amorphous In-Ga-Zn-O (In:Ga:Zn = 3:1:1), O atom (bonded to 2 In, 1 Ga and 1 Zn; 3.28 Å from the defect) at interstitial H (charge +1; as a hydroxyl; nearest metals In at 2.6 Å, In at 2.7 Å, In at 2.8 Å, Ga at 2.8 Å and In at 3.0 Å) by r2SCAN (remark: not checked against measurements; a learned potential made the glass; without the cell's charged background, about 0.2 eV higher per unit of positive charge; with the core hole its sign may differ) -> initial-state chemical shift of the O 1s binding energy from its mean in the defect-free film 0.29 eV, O 1s binding energy shift without final-state effects, relative to the same atom in the absence of the defect 0.12 eV
amorphous ternary oxide containing indium and zinc in a mole ratio of 2 to 1, O atom (bonded to 3 In; 3.13 Å from the defect) at an O vacancy holding one H (charge -1; as H on metal; the missing O was bonded to 3 In; nearest metals In at 1.5 Å, In at 2.1 Å, In at 2.4 Å, Zn at 2.4 Å and In at 3.6 Å) by r2SCAN (remark: not checked against measurements; a learned potential made the glass; it may ionize in a larger cell; metals trap two of the electrons, and in HSE06 such forms are almost never as stable as charge +1; includes a lasting rearrangement of the glass; without the cell's charged background, about 0.2 eV higher per unit of positive charge; with the core hole its sign may differ) -> initial-state chemical shift of the O 1s binding energy from its mean in the defect-free film -0.03 eV, O 1s binding energy shift without final-state effects, relative to the same atom in the absence of the defect 0.37 eV
a-Ga2O3, O atom (bonded to 3 Ga; 2.26 Å from the defect) at an O vacancy (charge +2; the missing O was bonded to 4 Ga; nearest metals Ga at 1.9 Å, Ga at 2.1 Å, Ga at 2.4 Å, Ga at 2.6 Å and Ga at 3.1 Å) by r2SCAN (remark: not checked against measurements; a learned potential made the glass; without the cell's charged background, about 0.2 eV higher per unit of positive charge; with the core hole its sign may differ) -> initial-state chemical shift of the O 1s binding energy from its mean in the defect-free film 0.37 eV, O 1s binding energy shift without final-state effects, relative to the same atom in the absence of the defect 0.69 eV
amorphous In-Ga-Zn oxide (In:Ga:Zn = 5:1:3), O atom (bonded to 3 In; 2.77 Å from the defect) at an O vacancy holding one H (charge +1; as H on metal; the missing O was bonded to 1 Ga and 2 Zn; nearest metals Ga at 1.9 Å, Zn at 2.0 Å, Zn at 2.3 Å, In at 3.0 Å and Ga at 3.4 Å) by r2SCAN (remark: not checked against measurements; a learned potential made the glass; without the cell's charged background, about 0.2 eV higher per unit of positive charge; with the core hole its sign may differ) -> initial-state chemical shift of the O 1s binding energy from its mean in the defect-free film 0.05 eV, O 1s binding energy shift without final-state effects, relative to the same atom in the absence of the defect 0.20 eV
amorphous InGaZnO4 of low density (4.75 g/cm³), O atom (neighbours Ga at 1.84 Å (which has 4 O), Zn at 1.89 Å (3 O), In at 2.09 Å (4 O); 2.82 Å from the defect) at an O vacancy (charge +2; the missing O was bonded to 1 In, 1 Ga and 1 Zn; nearest metals In at 2.3 Å, Zn at 2.4 Å, Ga at 2.7 Å, Zn at 2.9 Å and Zn at 3.5 Å) by r2SCAN (remark: not checked against measurements; a learned potential made the glass; includes a lasting rearrangement of the glass; without the cell's charged background, about 0.2 eV higher per unit of positive charge; with the core hole its sign may differ) -> initial-state chemical shift of the O 1s binding energy from its mean in the defect-free film 0.91 eV, O 1s binding energy shift without final-state effects, relative to the same atom in the absence of the defect 0.65 eV
amorphous In-Ga-Zn-O (In:Ga:Zn = 1:4:1), O atom (bonded to 2 Ga and 1 Zn; 2.76 Å from the defect) at an O vacancy (charge +2; the missing O was bonded to 1 In and 2 Ga; nearest metals Ga at 2.4 Å, In at 2.5 Å, Ga at 2.9 Å, Ga at 2.9 Å and Ga at 3.3 Å) by r2SCAN (remark: not checked against measurements; a learned potential made the glass; without the cell's charged background, about 0.2 eV higher per unit of positive charge; with the core hole its sign may differ) -> initial-state chemical shift of the O 1s binding energy from its mean in the defect-free film 0.49 eV, O 1s binding energy shift without final-state effects, relative to the same atom in the absence of the defect 0.25 eV
amorphous In-Ga-Zn-O (In:Ga:Zn = 1:2:1), O atom (neighbours Ga at 1.83 Å (which has 4 O), Zn at 1.95 Å (4 O), Zn at 1.97 Å (4 O); 2.98 Å from the defect) at an O vacancy holding one H (charge -1; as H on metal; the missing O was bonded to 1 In, 1 Ga and 1 Zn; nearest metals Ga at 1.7 Å, In at 2.1 Å, Zn at 2.5 Å, Ga at 2.9 Å and Ga at 3.1 Å) by r2SCAN (remark: not checked against measurements; a learned potential made the glass; it may ionize in a larger cell; metals trap two of the electrons, and in HSE06 such forms are almost never as stable as charge +1; without the cell's charged background, about 0.2 eV higher per unit of positive charge; with the core hole its sign may differ) -> initial-state chemical shift of the O 1s binding energy from its mean in the defect-free film 0.05 eV, O 1s binding energy shift without final-state effects, relative to the same atom in the absence of the defect 0.27 eV
amorphous In-Ga-Zn-O (In:Ga:Zn = 1:3:2), O atom (bonded to 2 In, 1 Ga and 1 Zn; 3.24 Å from the defect) at an O vacancy holding one H (charge +1; as H on metal; the missing O was bonded to 2 In, 1 Ga and 1 Zn; nearest metals Ga at 1.7 Å, In at 2.1 Å, In at 2.6 Å, Zn at 2.6 Å and Ga at 3.7 Å) by r2SCAN (remark: not checked against measurements; a learned potential made the glass; without the cell's charged background, about 0.2 eV higher per unit of positive charge; with the core hole its sign may differ) -> initial-state chemical shift of the O 1s binding energy from its mean in the defect-free film 0.35 eV, O 1s binding energy shift without final-state effects, relative to the same atom in the absence of the defect 0.09 eV
amorphous In-Ga-Zn oxide (In:Ga:Zn = 1:1:4), O atom (bonded to 2 In and 2 Zn; 3.09 Å from the defect) at interstitial H (charge -1; as H on metal; nearest metals In at 1.8 Å, Ga at 2.4 Å, Zn at 2.6 Å, Zn at 2.7 Å and Ga at 3.3 Å) by r2SCAN (remark: not checked against measurements; a learned potential made the glass; usually not the lowest form at this charge; without the cell's charged background, about 0.2 eV higher per unit of positive charge; with the core hole its sign may differ) -> initial-state chemical shift of the O 1s binding energy from its mean in the defect-free film -0.21 eV, O 1s binding energy shift without final-state effects, relative to the same atom in the absence of the defect -0.32 eV
amorphous In-Ga-Zn oxide (In:Ga:Zn = 2:2:1), O atom (bonded to 1 In, 1 Ga and 1 Zn; to 2 In, 1 Ga and 1 Zn without the defect; 3.03 Å from the defect) at interstitial H (charge -1; as a hydroxyl; nearest metals Zn at 2.3 Å, Zn at 2.4 Å, Ga at 2.7 Å, Zn at 2.7 Å and Ga at 2.7 Å) by r2SCAN (remark: not checked against measurements; a learned potential made the glass; the structure isn't a minimum in HSE06; metals trap two of the electrons, and in HSE06 such forms are almost never as stable as charge +1; without the cell's charged background, about 0.2 eV higher per unit of positive charge; with the core hole its sign may differ) -> initial-state chemical shift of the O 1s binding energy from its mean in the defect-free film -0.45 eV, O 1s binding energy shift without final-state effects, relative to the same atom in the absence of the defect 0.00 eV
amorphous In-Ga-Zn oxide (In:Ga:Zn = 4:2:3), O atom (bonded to 2 In and 1 Ga; 3.44 Å from the defect) at an O vacancy holding one H (charge -1; as H on metal; the missing O was bonded to 2 In and 1 Ga; nearest metals Ga at 1.7 Å, In at 2.1 Å, Zn at 2.7 Å, In at 3.4 Å and Zn at 3.5 Å) by r2SCAN (remark: not checked against measurements; a learned potential made the glass; it may ionize in a larger cell; metals trap two of the electrons, and in HSE06 such forms are almost never as stable as charge +1; includes a lasting rearrangement of the glass; without the cell's charged background, about 0.2 eV higher per unit of positive charge; with the core hole its sign may differ) -> initial-state chemical shift of the O 1s binding energy from its mean in the defect-free film -0.39 eV, O 1s binding energy shift without final-state effects, relative to the same atom in the absence of the defect -0.04 eV
amorphous ternary oxide containing gallium and zinc in a mole ratio of 1 to 2, O atom (bonded to 4 Zn; 3.05 Å from the defect) at an O vacancy (charge 0; the missing O was bonded to 4 Zn; nearest metals Zn at 1.5 Å, Zn at 1.5 Å, Zn at 1.8 Å, Ga at 2.9 Å and Zn at 3.0 Å) by r2SCAN (remark: not checked against measurements; a learned potential made the glass; with the core hole its sign may differ) -> initial-state chemical shift of the O 1s binding energy from its mean in the defect-free film -0.09 eV, O 1s binding energy shift without final-state effects, relative to the same atom in the absence of the defect -0.19 eV
amorphous ternary oxide containing gallium and zinc in a mole ratio of 5 to 1, O atom (bonded to 3 Ga; 2.98 Å from the defect) at an O vacancy holding one H (charge +1; as H on metal; the missing O was bonded to 3 Ga; nearest metals Ga at 1.8 Å, Ga at 2.2 Å, Ga at 2.4 Å, Ga at 3.3 Å and Ga at 3.5 Å) by r2SCAN (remark: not checked against measurements; a learned potential made the glass; without the cell's charged background, about 0.2 eV higher per unit of positive charge; with the core hole its sign may differ) -> initial-state chemical shift of the O 1s binding energy from its mean in the defect-free film 0.68 eV, O 1s binding energy shift without final-state effects, relative to the same atom in the absence of the defect 0.01 eV
amorphous In-Ga-Zn oxide (In:Ga:Zn = 4:1:1), O atom (bonded to 4 In; 3.33 Å from the defect) at an O vacancy (charge 0; the missing O was bonded to 2 In and 1 Ga; nearest metals In at 1.6 Å, In at 1.8 Å, Ga at 2.8 Å, In at 3.2 Å and In at 3.9 Å) by r2SCAN (remark: not checked against measurements; a learned potential made the glass; includes a lasting rearrangement of the glass; with the core hole its sign may differ) -> initial-state chemical shift of the O 1s binding energy from its mean in the defect-free film -0.37 eV, O 1s binding energy shift without final-state effects, relative to the same atom in the absence of the defect -0.10 eV
amorphous In-Ga-Zn oxide (In:Ga:Zn = 1:3:6), O atom (bonded to 1 In, 1 Ga and 1 Zn; 3.07 Å from the defect) at an O vacancy holding two H (charge +2; as one H on metal and a hydroxyl; the missing O was bonded to 1 In, 1 Ga and 2 Zn; nearest metals Ga at 1.9 Å, Zn at 2.0 Å, Zn at 2.2 Å, In at 3.1 Å and Ga at 3.5 Å) by r2SCAN (remark: not checked against measurements; a learned potential made the glass; without the cell's charged background, about 0.2 eV higher per unit of positive charge; with the core hole its sign may differ) -> initial-state chemical shift of the O 1s binding energy from its mean in the defect-free film 0.10 eV, O 1s binding energy shift without final-state effects, relative to the same atom in the absence of the defect 0.12 eV
amorphous In-Zn oxide (In:Zn = 1:2), O atom (bonded to 1 In and 2 Zn; to 1 In and 3 Zn without the defect; 2.70 Å from the defect) at interstitial H (charge -1; as a hydroxyl; nearest metals Zn at 2.5 Å, Zn at 2.5 Å, Zn at 2.6 Å, Zn at 2.6 Å and In at 2.7 Å) by r2SCAN (remark: not checked against measurements; a learned potential made the glass; it may ionize in a larger cell; metals trap two of the electrons, and in HSE06 such forms are almost never as stable as charge +1; without the cell's charged background, about 0.2 eV higher per unit of positive charge; with the core hole its sign may differ) -> initial-state chemical shift of the O 1s binding energy from its mean in the defect-free film -0.37 eV, O 1s binding energy shift without final-state effects, relative to the same atom in the absence of the defect -0.52 eV
amorphous In-Ga-Zn-O (In:Ga:Zn = 2:1:1), O atom (bonded to 3 In and 1 Zn; to 2 In and 1 Zn without the defect; 3.63 Å from the defect) at interstitial H (charge -1; as a hydroxyl; nearest metals In at 2.7 Å, In at 2.8 Å, In at 2.9 Å, Ga at 2.9 Å and Ga at 2.9 Å) by r2SCAN (remark: not checked against measurements; a learned potential made the glass; metals trap two of the electrons, and in HSE06 such forms are almost never as stable as charge +1; includes a lasting rearrangement of the glass; without the cell's charged background, about 0.2 eV higher per unit of positive charge; with the core hole its sign may differ) -> initial-state chemical shift of the O 1s binding energy from its mean in the defect-free film 0.04 eV, O 1s binding energy shift without final-state effects, relative to the same atom in the absence of the defect -0.28 eV
a-In2O3, O atom (bonded to 3 In; 3.36 Å from the defect) at an O vacancy holding one H (charge +1; as H on metal; the missing O was bonded to 3 In; nearest metals In at 2.2 Å, In at 2.2 Å, In at 2.3 Å, In at 3.8 Å and In at 3.8 Å) by r2SCAN (remark: not checked against measurements; a learned potential made the glass; without the cell's charged background, about 0.2 eV higher per unit of positive charge; with the core hole its sign may differ) -> initial-state chemical shift of the O 1s binding energy from its mean in the defect-free film -0.22 eV, O 1s binding energy shift without final-state effects, relative to the same atom in the absence of the defect 0.06 eV
amorphous In-Ga-Zn-O (In:Ga:Zn = 2:1:2), O atom (bonded to 3 In and 1 Zn; 3.44 Å from the defect) at interstitial H (charge +1; as a hydroxyl; nearest metals In at 2.5 Å, In at 2.7 Å, In at 2.8 Å, Zn at 2.8 Å and In at 2.9 Å) by r2SCAN (remark: not checked against measurements; a learned potential made the glass; includes a lasting rearrangement of the glass; without the cell's charged background, about 0.2 eV higher per unit of positive charge; with the core hole its sign may differ) -> initial-state chemical shift of the O 1s binding energy from its mean in the defect-free film 0.15 eV, O 1s binding energy shift without final-state effects, relative to the same atom in the absence of the defect 0.07 eV
amorphous ternary oxide containing gallium and zinc in a mole ratio of 2 to 1, O atom (bonded to 2 Ga and 1 Zn; to 1 Ga and 2 Zn without the defect; 2.75 Å from the defect) at interstitial H (charge -1; as H on metal; nearest metals Zn at 1.6 Å, Zn at 1.7 Å, Zn at 2.4 Å, Zn at 2.8 Å and Ga at 3.5 Å) by r2SCAN (remark: not checked against measurements; a learned potential made the glass; usually not the lowest form at this charge; includes a lasting rearrangement of the glass; without the cell's charged background, about 0.2 eV higher per unit of positive charge; with the core hole its sign may differ) -> initial-state chemical shift of the O 1s binding energy from its mean in the defect-free film -0.45 eV, O 1s binding energy shift without final-state effects, relative to the same atom in the absence of the defect 0.06 eV
amorphous In-Ga oxide (In:Ga = 1:1), O atom (bonded to 1 In and 2 Ga; 2.74 Å from the defect) (the higher in shift of 2 such) at an O vacancy (charge 0; the missing O was bonded to 1 In and 2 Ga; nearest metals Ga at 1.5 Å, Ga at 1.6 Å, In at 2.3 Å, In at 3.5 Å and Ga at 3.6 Å) by r2SCAN (remark: not checked against measurements; a learned potential made the glass; includes a lasting rearrangement of the glass; with the core hole its sign may differ) -> initial-state chemical shift of the O 1s binding energy from its mean in the defect-free film 0.44 eV, O 1s binding energy shift without final-state effects, relative to the same atom in the absence of the defect -0.01 eV
amorphous In-Ga-Zn-O (In:Ga:Zn = 10:1:1), O atom (bonded to 3 In and 1 Zn; 3.73 Å from the defect) at interstitial H (charge -1; as a hydroxyl; nearest metals Zn at 2.5 Å, In at 2.6 Å, In at 2.6 Å, In at 3.0 Å and In at 3.3 Å) by r2SCAN (remark: not checked against measurements; a learned potential made the glass; it may ionize in a larger cell; metals trap two of the electrons, and in HSE06 such forms are almost never as stable as charge +1; without the cell's charged background, about 0.2 eV higher per unit of positive charge; with the core hole its sign may differ) -> initial-state chemical shift of the O 1s binding energy from its mean in the defect-free film 0.17 eV, O 1s binding energy shift without final-state effects, relative to the same atom in the absence of the defect 0.11 eV
amorphous In-Ga-Zn-O (In:Ga:Zn = 2:1:3), O atom (bonded to 3 In; to 3 In and 1 Zn without the defect; 3.37 Å from the defect) at an O vacancy holding one H (charge -1; as H on metal; the missing O was bonded to 1 In, 2 Ga and 1 Zn; nearest metals Ga at 1.3 Å, In at 1.7 Å, Zn at 2.7 Å, Ga at 3.1 Å and Zn at 3.3 Å) by r2SCAN (remark: not checked against measurements; a learned potential made the glass; metals trap two of the electrons, and in HSE06 such forms are almost never as stable as charge +1; without the cell's charged background, about 0.2 eV higher per unit of positive charge; with the core hole its sign may differ) -> initial-state chemical shift of the O 1s binding energy from its mean in the defect-free film -0.28 eV, O 1s binding energy shift without final-state effects, relative to the same atom in the absence of the defect -0.15 eV